DFT results

compound & system & functional & remark & result \\
\hline
O vacancy near the interface of amorphous Al2O3 on monolayer MoS2 & 2.6 Å into the amorphous Al2O3 from interface 2, at a site bonded to 3 Al & HSE06+D3(BJ) & one site in one model; a nearby site is lower; a lower state of another sort isn't counted; not converged with the cell's size; a lower structure may be missing; this method missed its lab check & transition level above valence band of monolayer MoS2 (+2/+1) 1.74 eV; transition level below conduction band of monolayer MoS2 (+2/+1) 0.38 eV; transition level above valence band of amorphous Al2O3 (+2/+1) 2.76 eV; transition level below conduction band of amorphous Al2O3 (+2/+1) 2.68 eV \\
O vacancy with 2 H atoms added near the interface between amorphous SiO2 and monolayer MoS2 & 1.8 Å into the amorphous SiO2 from interface 1 & HISS & one site in one model; one charge is only metastable; the passivant doesn't stay bonded at the defect; the same calculation in HSE06 missed its lab check & transition level above valence band of monolayer MoS2 (+2/0) -1.04 eV \\